Formula & Symmetry & System & Functional & Remark & Formation energy [eV] \\
\hline
Zr5ZnSb3 & P63/mcm & neutral Zn-on-Zr antisite (8-fold site), 36-atom cell, from the pure elements & rMS-RPBEl & doubtful: it includes the strain energy of another functional's geometry & 1.96 \\
Pt2NiCu9 & Cmmm & neutral Ni-on-Cu antisite (site 2 of 4), 24-atom cell, from the pure elements & PET-OMat-S (machine-learned potential) & - & 0.23 \\